O dangling bond (backed by two Hf) with F in place of the O near the interface of amorphous HfO2 on monolayer MoS2, 1.2 Å into the amorphous HfO2 from interface 1
functional: HSE06+D3(BJ)
remark: one site in one model; not checked against measurements
passivation reaction energy (negative if exothermic) exchanging atoms with F2 molecules and O2 molecules (Fermi level at mid-gap of monolayer MoS2): -2.47 eV